r2SCAN gives the KAuCl2(11-20) surface (P63/mmc) (film thickness 12.4 Å) an EA of 2.18 eV.
r2SCAN gives In substituting for Si (site 4 of 7) in GeSi7C7Sn (P3m1) (1 in 21) an electronic density of states near the Fermi level (within about 0.4 eV) of 0.062 states/eV per atom.
WC predicts that La3RhC4 (P-1) has a computed electronic band gap of 0.00 eV.
PET-MAD-S 1.6 (machine-learned potential) gives Au4Li3 (Immm) a VRH shear modulus G of 26.39 GPa, a modulus of elasticity (Hill average) of 70.64 GPa, a ν (Hill average) of 0.339, a longitudinal wave velocity of the polycrystalline aggregate of 2.965 km s⁻¹, a polycrystalline shear wave velocity of 1.465 km s⁻¹ and an elastic Debye temperature θD of 195.9 K.
MS-B86bl predicts that Bi substituting for Te (site 1 of 2) in Pt4S3Se3Te2 (P1) (1 in 4) (remark: doubtful: it includes the strain energy of another functional's geometry) has a substitutional energy of 0.46 eV.
PBEsol gives a neutral C vacancy in Si5C (P-3m1) (36-atom cell) an electronic density of states near the Fermi level (within about 0.4 eV) of 0.203 states/eV per atom.
PBEsol+DMFT predicts that Mn2Fe3Ga3 (Pmmm) has a max. long-lived d moment (PM state) of 2.812 μB and a maximum equal-time d-shell moment of 3.160 μB.
HISS gives the (10-10) surface of Sc4PdCu2Ga (R-3m) (5.3 Å film) (remark: doubtful: it includes the strain energy of another functional's geometry) a surface formation energy of 1.56 J m⁻².
SevenNet-0 (machine-learned potential) gives PtBi2Se (R-3m) (remark: doubtful: it relaxed to a cell whose proportions differ from the given one's by over 8%) a formation energy per atom of -0.25 eV atom⁻¹.
HSE06 predicts that the LaInOSe2(100) surface (P4/nmm) (film thickness 4.1 Å) has a computed electronic band gap of 2.71 eV.
PBEsol+SOC predicts that ScCoP (P31m) has an electronic density of states near the Fermi level (within about 0.4 eV) of 0.648 states/eV per atom and a largest orbital moment magnitude on any atom of 0.027 μB.
r2SCAN+SOC gives Ru2Ir3Zn (P4/mmm) an average volume per atom of 13.9 Å³ per atom.